Simulation summary

crystal; space group; system; theory; E_ads(N) from r2SCAN [eV]; E_ads(O) from r2SCAN [eV]; r²SCAN adsorption energy difference ΔE_N* − ΔE_O* [eV]
Co2MnGa; P4/mmm; (110) surface, slab: large; DFT (r2SCAN); -1.16; -0.68; -0.48